formula & symmetry & functional & bulk modulus [GPa] \\
\hline
Sr$_{6}$GeO$_{8}$ & Fm$\bar{3}$m & DFT-PBEsol & 96 \\
ZrP$_{2}$O$_{6}$F$_{2}$ & P$\bar{3}$m1 & rVV10 & 38 \\